Computed values

α-Al2O3 in R-3c, copper at the aluminum position, in its lowest form at each charge by hybrid DFT (HSE06) (remark: not checked against measurements) -> relaxation volume at charge -1, Fermi level at the top of the valence band 5.2 Å³, relaxation volume for q = -1, E_F at the CBM -3.0 Å³
gas-phase dissociation GaMe(dmae)⁺ → GaMe⁺ + dmae, dmae: 2-dimethylaminoethoxo by ωB97M-V//ωB97X-D3(BJ) (remark: not checked against measurements) -> energy of dissociation at 0 K 5.48 eV
the reaction HCHO* → CH2* + O* on Si-terminated C49-TiSi2(021) (axes a < c < b) by r²SCAN+rVV10//rev-vdW-DF2 (remark: not checked against measurements; the surface itself rearranges) -> reaction energy at infinite separation of the adsorbed species -1.17 eV
MgO, sodium at the magnesium position, in its lowest form at each charge by DD-r²SCAN (remark: not checked against measurements) -> elastic dipole P at charge -1, Fermi level at the valence band maximum, with P_ij = P δ_ij (positive for expansion of the host) 6.0 eV
adsorbed H2O on the clean p(2×2)-reconstructed Si0.5Ge0.5(100) surface with buckled dimers, coverage 0.82 per nm², intact by ωB97M-V//r²SCAN+rVV10 (remark: the same calculation in r2SCAN+rVV10 missed its lab check; one random arrangement of the alloy) -> E_ad (negative values indicate attraction to the surface) -0.97 eV
planar fault with fault vector ≈ [0.61 -0.59 0.55] obtained by relaxing the 1/2[1 -1 1](2 3 1) APB in CsCl-type RuAl by LAK + Landauer transport (remark: the same calculation in r2SCAN missed its lab check on pure metals' clean boundaries; it slid to another displacement vector as it relaxed) -> Sharvin-corrected specific resistance 1.53 fΩ m², R̄ 67.6 %, Landauer conductance per unit area 0.4422 ×10¹⁵ S/m²
(212) twin boundary in monoclinic HfO2 by DFT (r2SCAN) (remark: not checked against measurements) -> Griffith work of fracture to the crystal's plain, relaxed surfaces 2.26 J/m2, work of cohesion of the perfect crystal across the grain-boundary planes 3.81 J/m2
gaseous IrOCl2, name: dichlorooxoiridium by binary-encounter-Bethe (BEB) theory on Hartree-Fock orbitals with an ωB97M-V threshold (remark: not checked against measurements; its ionization threshold is unsure; Hartree-Fock's electronic state may differ from DFT's) -> maximum total EI cross section 11.4 Å², energy of the electron-impact ionisation cross-section maximum 82 eV